Q: What does r2SCAN give for Hf-site La in O-enriched Mo(110)/m-HfO$_2$(010)/Mo(110) (+5.6 O/nm²) (interface #1, 8.0 Å from the electrode's outermost atomic layer, in the monoclinic phase of HfO$_2$, CN = 7 (O), 9.4×10¹³/cm²) (remark: one site in one model; not checked against measurements)?
A: The defect formation energy (DFE) at the electrode's E$_F$, w.r.t. La(dhcp) and Hf(hcp) is 1.19 eV.

Q: What does RPBE//rev-vdW-DF2 give for the gas-to-solid reaction forming one Mo(s) from MoCl$_5$(g) and 5/2 SiH$_4$(g), with 5/2 SiCl$_2$(g) and 5 H$_2$(g) as by-products (remark: this method missed its lab check, putting depositions too far uphill)?
A: The electronic energy of reaction is 0.28 eV, the Gibbs free energy change at 200 °C for gaseous reactants and products each at 1 bar is -2.42 eV, the Gibbs free energy change at 300 °C for gaseous reactants and products each at 1 bar is -2.93 eV and the Gibbs free energy change at 400 °C for gaseous reactants and products each at 1 bar is -3.44 eV.

Q: What does LAK on r2SCAN geometries give for an In atom (bonded to 6 O at 2.06 to 2.33 Å) in InGaZnO$_4$ in the amorphous phase (no defects, quench #8) (remark: such values missed their lab check, which had only other elements; a learned potential made the glass)?
A: The ¹¹⁵In NQCC (C_Q) is -241 MHz.

Task: estimate the ωB97M-V//ωB97X-D3(BJ) result for gaseous GaH(NMe2)2 (name: bis(dimethylamido)hydridogallium).
Answer: N 2p character of the vertically ionized orbital 77 %, H 1s character of the vertically ionized orbital 19 % and RMS radius of the vertically ionized orbital 2.3 Å